Calculated properties

With PET-OMat-S (machine-learned potential), we obtain for hexagonal Ga₃Ag₂Ba [P6/mmm] a bulk modulus B of 54 GPa.